Simulation summary

| Crystal | Symmetry | Theory | Result |
|---|---|---|---|
| Ag₇Cu₂ | I4/mmm, No. 139 | r2SCAN with the coupling to phonons | Sommerfeld constant from r2SCAN with any spin-orbit coupling correction included 6.60 mJ/(mol K²) |
| Ac₄P₃S | Cmmm, No. 65 | r²SCAN | crystallographic density D_x 7.00 g/cm^3; E_hull (compound itself excluded from the hull) 2 meV per atom; atomization energy per atom 5.35 eV atom⁻¹; total DOS at the Fermi energy 0.24 per eV per atom |